r²SCAN gives Ca2AlGeP (space group P2_1/m) a d_NN(Al–P) of 2.41 angstrom, a d_NN(Al–Ge) of 2.56 angstrom and a d_NN(Ca–P) of 2.86 angstrom.

r2SCAN+rVV10 predicts that RbPbCuCl6 (space group C2) has a d_NN(Cu–Cl) of 2.27 angstrom, a d_NN(Pb–Cl) of 2.62 angstrom and a d_NN(Rb–Cl) of 3.21 angstrom.

r2SCAN+rVV10 predicts that Rb5PdPoO2 (space group P4/mmm) has a d_NN(Pd–O) of 1.93 angstrom, a d_NN(Rb–O) of 2.80 angstrom and a d_NN(Rb–Po) of 3.83 angstrom.

r²SCAN gives Rb2ThUN4 (space group P2/m) a d_NN(U–N) of 2.13 angstrom, a d_NN(Th–N) of 2.43 angstrom and a d_NN(Rb–N) of 3.04 angstrom.

r2SCAN+U gives KTl2Cu2F7 (space group I4/mmm) a d_NN(Cu–F) of 1.88 angstrom, a d_NN(K–F) of 2.81 angstrom and a d_NN(Tl–F) of 2.84 angstrom.

r²SCAN predicts that Zr3ZnAl3Ge2 (space group P-62m) has a d_NN(Zn–Al) of 2.58 angstrom, a d_NN(Al–Ge) of 2.61 angstrom and a d_NN(Zr–Zn) of 2.70 angstrom.

r2SCAN+rVV10 predicts that SrY3Se4 (space group Cmmm) has a d_NN(Y–Se) of 2.86 angstrom and a d_NN(Sr–Se) of 2.98 angstrom.

r2SCAN+rVV10 predicts that SrHgAl2Br8 (space group R-3) has a d_NN(Al–Br) of 2.24 angstrom, a d_NN(Sr–Br) of 3.06 angstrom and a d_NN(Hg–Br) of 3.80 angstrom.

r²SCAN gives Mg3Ga2Sn (space group P4/mmm) a d_NN(Mg–Ga) of 2.91 angstrom and a nearest-neighbour spacing d(Sn–Sn) of 3.17 angstrom.

r²SCAN predicts that LiCa2TcN4 (space group Pmn2_1) has a d_NN(Tc–N) of 1.77 angstrom, a d_NN(Li–N) of 1.95 angstrom and a d_NN(Ca–N) of 2.27 angstrom.

r²SCAN predicts that Y6As2PS3 (space group C2/m) has a d_NN(Y–P) of 2.78 angstrom, a d_NN(Y–S) of 2.82 angstrom and a d_NN(Y–As) of 2.83 angstrom.

r²SCAN gives Ca2Rh5Ge4 (space group Fmmm) a d_NN(Rh–Ge) of 2.41 angstrom and a d_NN(Ca–Ge) of 3.25 angstrom.

r²SCAN gives LaCeOs2As2O2 (space group P4mm) a d_NN(Ce–O) of 2.35 angstrom, a d_NN(La–O) of 2.40 angstrom and a d_NN(Os–As) of 2.44 angstrom.

r²SCAN predicts that K3PaTa2O9 (space group P-3m1) has a d_NN(Ta–O) of 1.99 angstrom, a d_NN(Pa–O) of 2.17 angstrom and a d_NN(K–O) of 2.88 angstrom.

r²SCAN gives Sr2ZnPoO6 (space group C2/m) a d_NN(Po–O) of 2.04 angstrom, a d_NN(Zn–O) of 2.08 angstrom and a d_NN(Sr–O) of 2.51 angstrom.

r2SCAN+U gives MnPtTiO6 (space group P-31c) a d_NN(Mn–O) of 1.92 angstrom, a d_NN(Ti–O) of 1.95 angstrom and a d_NN(Pt–O) of 2.01 angstrom.

r²SCAN predicts that Np2O5 (space group C2/c) has a d_NN(Np–O) of 1.87 angstrom.

r2SCAN+rVV10 gives RbTlPSe4 (space group P21/m) a d_NN(P–Se) of 2.17 angstrom, a d_NN(Tl–Se) of 3.29 angstrom and a d_NN(Rb–Se) of 3.37 angstrom.

r²SCAN gives V3AlC (space group Cmcm) a d_NN(V–C) of 1.99 angstrom and a d_NN(V–Al) of 2.59 angstrom.

r2SCAN+rVV10 gives Ba2Sn2Sb2As (space group C2/m) a d_NN(Sn–As) of 2.69 angstrom, a d_NN(Sn–Sb) of 2.90 angstrom and a d_NN(Ba–As) of 3.30 angstrom.

r²SCAN gives Na2Pr4O2Cl9 (space group P2_1/m) a d_NN(Pr–O) of 2.33 angstrom, a d_NN(Na–Cl) of 2.80 angstrom and a d_NN(Pr–Cl) of 2.89 angstrom.

r2SCAN+U+rVV10 gives RbMnIBr2 (space group P21/m) a d_NN(Mn–Br) of 2.47 angstrom, a d_NN(Mn–I) of 2.69 angstrom and a d_NN(Rb–Br) of 3.45 angstrom.

r²SCAN gives VCo6Ga (space group P4/mmm) a nearest-neighbour spacing d(Co–Co) of 2.49 angstrom, a d_NN(V–Co) of 2.49 angstrom and a d_NN(Co–Ga) of 2.52 angstrom.

r²SCAN gives Sc2Hf2Ag (space group I4/mmm) a d_NN(Sc–Ag) of 2.98 angstrom and a nearest-neighbour spacing d(Hf–Hf) of 3.11 angstrom.

r2SCAN+rVV10 predicts that Fr2Gd6N2Te7 (space group C2/m) has a d_NN(Gd–N) of 2.18 angstrom, a d_NN(Gd–Te) of 3.05 angstrom and a d_NN(Fr–Te) of 3.87 angstrom.

r2SCAN+U predicts that Li2CoP4O12 (space group C2/c) has a d_NN(P–O) of 1.48 angstrom, a d_NN(Li–O) of 1.93 angstrom and a d_NN(Co–O) of 2.06 angstrom.

r2SCAN+rVV10 predicts that C6H12N4OS (space group P-1) has a d_NN(H–O) of 0.99 angstrom, a d_NN(H–N) of 1.01 angstrom, a d_NN(C–H) of 1.08 angstrom, a d_NN(C–N) of 1.29 angstrom and a d_NN(C–S) of 1.69 angstrom.

r2SCAN+U predicts that Sr2CoScO6 (space group C2/m) has a d_NN(Co–O) of 1.83 angstrom, a d_NN(Sc–O) of 2.03 angstrom and a d_NN(Sr–O) of 2.73 angstrom.

r²SCAN predicts that RbY(TeO3)2 (space group Pnma) has a d_NN(Te–O) of 1.86 angstrom, a d_NN(Y–O) of 2.24 angstrom and a d_NN(Rb–O) of 2.95 angstrom.

r²SCAN gives CrFePt6 (space group P4/mmm) a d_NN(Fe–Pt) of 2.73 angstrom, a nearest-neighbour spacing d(Pt–Pt) of 2.73 angstrom and a d_NN(Cr–Pt) of 2.76 angstrom.

r²SCAN gives Y2Zn7Al (space group P-4m2) a nearest-neighbour spacing d(Zn–Zn) of 2.40 angstrom, a d_NN(Zn–Al) of 2.53 angstrom and a d_NN(Y–Zn) of 3.13 angstrom.

r²SCAN gives CaAg4P2 (space group Cmmm) a nearest-neighbour spacing d(P–P) of 2.22 angstrom, a d_NN(Ag–P) of 2.62 angstrom and a d_NN(Ca–P) of 3.12 angstrom.